Calculations on AlCrRh4Ga2 in P4/mmm with DFT (r2SCAN) yield a density of states within about 0.4 eV of the Fermi energy of 0.454 states/eV per atom and a maximum local spin moment of 3.124 μ_B.
Calculations on IrRhCoCu in P3m1 (spins up-up-down-down) with DFT (LDA) yield a density of states within about 0.4 eV of the Fermi energy of 1.472 states/eV per atom and a maximum local spin moment of 1.367 μ_B.
Calculations on Cu4Ga4SeSTe6 in Pm with DFT-PBEsol yield a density of states within about 0.4 eV of the Fermi energy of 0.430 states/eV per atom.
With BLYP, we obtain for HfPd in Pmma a density of states within about 0.4 eV of the Fermi energy of 0.899 states/eV per atom.
With PBEsol+SOC, we obtain for V8N in P42/mnm a density of states within about 0.4 eV of the Fermi energy of 1.029 states/eV per atom.
With hybrid DFT (HSE06), we obtain for MgScCuZn in P-43m a density of states within about 0.4 eV of the Fermi energy of 0.386 states/eV per atom.
Calculations on Cu9Zn2 in C2/m with hybrid DFT (HSE06) yield a density of states within about 0.4 eV of the Fermi energy of 0.222 states/eV per atom.
Calculations on Mn6C2O in P-421m with DFT-PBEsol yield a density of states within about 0.4 eV of the Fermi energy of 0.929 states/eV per atom, a spin polarisation near the Fermi level of 6.52 %, a maximum local spin moment of 1.870 μ_B and an energy relative to the P42/mnm ordering of 17.08 meV per atom.
Calculations on Ba2Ni3PtP8 in P-4m2 with DFT (r2SCAN) yield a density of states within about 0.4 eV of the Fermi energy of 0.356 states/eV per atom.
With DFT (r2SCAN), we obtain for MgCd2Y3Au2Ag in Ama2 a density of states within about 0.4 eV of the Fermi energy of 0.640 states/eV per atom and an energy relative to the Amm2 ordering with 67% unlike pairs of 3.133 meV per atom.
With DFT-PBEsol, we obtain for Ca2PtRhSi2 in P21/m (-1.5% biaxial strain in the (001) plane) a density of states within about 0.4 eV of the Fermi energy of 0.524 states/eV per atom, an energy difference ΔE with respect to the unstrained lattice of 3.802 meV per atom and an average in-plane stress (σ_xx + σ_yy)/2 (tensile > 0) of -2.017 GPa.
With DFT (r2SCAN), we obtain for TaPd2Cu in Fmmm a density of states within about 0.4 eV of the Fermi energy of 0.517 states/eV per atom.
Calculations on TaNb3S8 in Imm2 (at 4.5 GPa) with rev-vdW-DF2 yield a density of states within about 0.4 eV of the Fermi energy of 0.681 states/eV per atom.
Calculations on W2Co8NiGa in P3m1 with TM yield a density of states within about 0.4 eV of the Fermi energy of 1.219 states/eV per atom, a spin polarisation near the Fermi level of -25.93 % and a maximum local spin moment of 1.670 μ_B.
Calculations on Zn5MnPt6 in Immm with r2SCAN+rVV10 (remark: not the ground state) yield a density of states within about 0.4 eV of the Fermi energy of 0.230 states/eV per atom, a spin polarisation near the Fermi level of -2.16 % and a maximum local spin moment of 4.144 μ_B.
Calculations on Pd3AuSn2Sb6 in R-3 with DFT-PBEsol yield a density of states within about 0.4 eV of the Fermi energy of 0.453 states/eV per atom.
With DFT (r2SCAN), we obtain for Sc7Ge2Te2 in Imm2 (uniaxial [001] strain of +0.75%) a density of states within about 0.4 eV of the Fermi energy of 0.877 states/eV per atom, an energy difference ΔE with respect to the unstrained lattice of 0.190 meV per atom and a σ_uniaxial (tensile > 0) of 0.615 GPa.
Calculations on ZrTa5B6 in C2/m with DFT (LDA) yield a density of states within about 0.4 eV of the Fermi energy of 0.216 states/eV per atom.
Calculations on CrPt in P4/mmm (-3% [001] uniaxial strain, lateral dimensions fixed) with DFT-PBEsol yield a density of states within about 0.4 eV of the Fermi energy of 0.957 states/eV per atom, a maximum local spin moment of 1.703 μ_B and a σ_uniaxial (tensile > 0) of -14.16 GPa. In the lab, unstrained CrPt (CuAuI type, P4/mmm) shows an ordered moment of 2.24 μB (for Cr, 300 K, atomically ordered).
Calculations on Mn3Fe2Ni in I4/mmm with DFT (r2SCAN) yield a density of states within about 0.4 eV of the Fermi energy of 0.642 states/eV per atom, a spin polarisation near the Fermi level of 89.52 % and a maximum local spin moment of 3.423 μ_B.
With OFR2, we obtain for HfPd6Al in Amm2 a density of states within about 0.4 eV of the Fermi energy of 0.498 states/eV per atom.
With HSE06+D3(BJ), we obtain for ZrTaSn2Se8 in P2/m a density of states within about 0.4 eV of the Fermi energy of 0.138 states/eV per atom.
Calculations on Fe3GaC2 in P63/mmc with DFT-PBEsol yield a density of states within about 0.4 eV of the Fermi energy of 0.695 states/eV per atom, a spin polarisation near the Fermi level of -31.25 %, a VRH shear modulus G of 80.45 GPa, a Hill Young's modulus E_H of 214.6 GPa, an elastic constant C11 of 332.4 GPa and an elastic constant C12 of 175.0 GPa.
Calculations on AgMg5 in I4/mcm with hybrid DFT (HSE06) yield a density of states within about 0.4 eV of the Fermi energy of 0.332 states/eV per atom.